Simulation summary

Calculations on the attack of HCl on Sn(OH)3-OSn(OH)2CH3 (a cluster representing a tin-oxo resist) that breaks the Sn–O bond in water (pathway with the new ligand coordinating to the metal first, 3 additional explicit waters, preformed etchant complex at 1 mol/L) with ωB97M-V/SMD//B3LYP-D4 (remark: this method missed its lab check; the metal has fewer neighbors than in many solids, so may react far more easily than its film; the metal may hold too few waters; ωB97M-V's barriers on metals are below measured ones; forms with a further bridge, which can be much lower, were left out) yield a gas-phase electronic contribution to ΔG‡ at 25 °C of -1.0 kJ/mol, a ΔΔG‡_solv (continuum model, 25 °C) of 30.7 kJ/mol, a contribution of the zero-point energy change to the free energy of activation at 25 °C of 1.9 kJ/mol, a thermal correction to ΔH‡ at 25 °C (ZPE not included) of -4.6 kJ/mol and an entropy term (-TΔS) of the free energy barrier at 25 °C of 8.4 kJ/mol.
With ωB97M-V/SMD//B3LYP-D4, we obtain for the aqueous Ga–Sb oxidation reaction between Br2 and the GaCl2(H2O)–SbH2 molecular cluster model of GaSb (1 M etchant, +3 explicit H2O, multi-step oxidation) (remark: this method missed its lab check; a deeper minimum may come first, from which it would be higher; rough, as its top isn't a saddle; the metal has fewer neighbors than in many solids, so may react far more easily than its film; the metal may hold too few waters; ωB97M-V's barriers on metals are below measured ones) a gas-phase electronic contribution to ΔG‡ at 25 °C of -115.4 kJ/mol, a ΔΔG‡_solv (continuum model, 25 °C) of 68.5 kJ/mol and a thermal correction to ΔH‡ at 25 °C (ZPE not included) of 1.3 kJ/mol.